ordered Ba0.5Ca0.5Ir2 (P-3m1) by r²SCAN -> specific surface energy of the easiest face in its most favourable termination 0.34 J m-2, work function ϕ of the energetically favoured termination of the easiest-to-form crystal face 1.41 eV
RaPtSi (P2_13) by r²SCAN -> specific surface energy of the easiest face in its most favourable termination 0.69 J m-2, work function ϕ of the energetically favoured termination of the easiest-to-form crystal face 2.04 eV
cubic antiperovskite Ca3AuN by r2SCAN+rVV10 -> specific surface energy of the easiest face in its most favourable termination 0.74 J m-2, work function ϕ of the energetically favoured termination of the easiest-to-form crystal face 2.85 eV
LiCuO2 (C2/m) by r2SCAN+rVV10 -> specific surface energy of the easiest face in its most favourable termination 0.29 J m-2
CsSc4As2Te3 (P-6m2) by r²SCAN -> specific surface energy of the easiest face in its most favourable termination 0.37 J m-2
BaSc4Ru2Pb (Cmcm) by r2SCAN+rVV10 -> specific surface energy of the easiest face in its most favourable termination 0.32 J m-2, work function ϕ of the energetically favoured termination of the easiest-to-form crystal face 2.13 eV
Ga3Zr8Si5Te8 (P-4m2) by r²SCAN -> specific surface energy of the easiest face in its most favourable termination 0.07 J m-2, work function ϕ of the energetically favoured termination of the easiest-to-form crystal face 4.89 eV
CsLa3Ir3Si10 (Cmcm) by r²SCAN -> specific surface energy of the easiest face in its most favourable termination 0.03 J m-2, work function ϕ of the energetically favoured termination of the easiest-to-form crystal face 1.33 eV
CaRe8Ru47 (P-6m2) by r²SCAN -> specific surface energy of the easiest face in its most favourable termination 1.09 J m-2, work function ϕ of the energetically favoured termination of the easiest-to-form crystal face 1.96 eV
La4Sb3Te (Pmmm) by r2SCAN+rVV10 -> specific surface energy of the easiest face in its most favourable termination 0.62 J m-2, work function ϕ of the energetically favoured termination of the easiest-to-form crystal face 3.08 eV
Mg3TaPt12 (P4/mmm) by r²SCAN -> specific surface energy of the easiest face in its most favourable termination 1.64 J m-2, work function ϕ of the energetically favoured termination of the easiest-to-form crystal face 4.85 eV, exposed Pt fraction on the most stable surface (top view) 74 %
Rb2Sc6Se9 (P-31m) by r²SCAN -> specific surface energy of the easiest face in its most favourable termination 0.28 J m-2
Mn4AlB5 (Cmcm) by r²SCAN -> specific surface energy of the easiest face in its most favourable termination 1.17 J m-2, work function ϕ of the energetically favoured termination of the easiest-to-form crystal face 4.21 eV, exposed Al fraction on the most stable surface (top view) 88 %
SrYTe2 (R-3m) by r²SCAN -> specific surface energy of the easiest face in its most favourable termination 0.39 J m-2
Ba2Sc8Pd7Sb8S2 (P-4m2) by r²SCAN -> specific surface energy of the easiest face in its most favourable termination 0.27 J m-2
EuMg2Au4 (I4/mmm) by r²SCAN -> specific surface energy of the easiest face in its most favourable termination 0.84 J m-2, work function ϕ of the energetically favoured termination of the easiest-to-form crystal face 3.30 eV